First-principles data

| Compound | Symmetry | Method | Result |
|---|---|---|---|
| MnGa₂Br₂Cl₆ | No. 12 | r²SCAN+U+rVV10 | calculated smallest direct gap 3.92 eV |
| RbSnSbTe₃ | No. 11 | r²SCAN+rVV10 | occupied Sb 5s band centre relative to the VBM -8.73 eV; number of electrons in occupied 5p states per Sb atom 2.6; number of electrons in occupied 5s states per Te atom 1.8; occupied Te 5s band centre relative to the VBM -11.02 eV; number of electrons in occupied 5p states per Te atom 4.5; occupied Te 5p band centre relative to the VBM -2.40 eV |
| NiPdAuZn | F-43m | r²SCAN | unscreened free-carrier plasma energy ħω_p 4.99 eV; lowest principal unscreened plasma frequency 4.80 eV; plasmonic FOM (−Re ε/Im ε) at 633 nm 0.06; solar-weighted absorptance of an optically thick sample 36 %; luminous transmittance of a 10 nm thick film 25 %; average interband ε₂ between 800 and 2500 nm 33 |
| BaMg₄In | No. 63 | r²SCAN | elastic constant C44 8.6 GPa; elastic constant C55 32.4 GPa; elastic constant C66 21.7 GPa |